DFT results

Li3In2AlTe6 (I-42d) by the study of doping limits (r2SCAN+rVV10, against HSE06's band edges) => n-type doping limit below the conduction-band bottom 0.63 eV
La4Pd2ThTe8 (C2), (10-1)-oriented surface by the study of adsorption in HSE06 (starting from r2SCAN+rVV10's structures) => adsorption energy of CO by HSE06 -0.35 eV
Cu2AuO3 (P2/m) by r²SCAN => density 8.52 g/cm³, energy above competing phases 102 meV/atom, cohesive energy 3.77 eV/atom, states at Fermi level 0.17 per eV per atom
Tl3LaO3 (C2/m) by r2SCAN+rVV10 => density 8.62 g/cm³, cohesive energy 4.54 eV/atom
Ag15MoI2F12 (C2/m) by r²SCAN (remark: the magnetic order is undecided) => net magnetic moment 0.15 μB per atom
Zr3Ir (I-42m) by r²SCAN => net magnetic moment 0.06 μB per atom
Bi5NiPd10Te7 (P3m1) by r²SCAN => volume 22.4 Å³ per atom
CsAgGeF6 (F-43m) by HSE => theoretical least direct gap 5.01 eV, theoretical band gap with spin-orbit coupling 4.92 eV, density 4.25 g/cm³, energy above competing phases 34 meV/atom
Cd3(OH)2Cl4 (P3m1) by HSE06+D3 => net magnetic moment 0.00 μB per atom
SnTe5 (P2/m), (10-2)-oriented surface by r2SCAN+rVV10 (remark: perhaps lowered by a distortion) => surface energy 0.29 J/m²
Ag2ZnSiS4 (I-42m) by r2SCAN+rVV10 => volume 20.5 Å³ per atom
AgSbO3 (R-3c) by r²SCAN => net magnetic moment 0.00 μB per atom
Ca3GeO (R-3m) by HSE => formation energy -1.57 eV per atom
Rb5Na2Ag8V5O20 (I-4) by r2SCAN+rVV10, without spin-orbit coupling, averaged at 300 K, over all directions => mean hole mass 1.72 mₑ
CuTe (P4/nmm) by r2SCAN+rVV10 => theoretical band gap 0.00 eV
LiAuSc6I12 (R-3), (11-20) surface by r2SCAN+rVV10 => surface energy 0.24 J/m²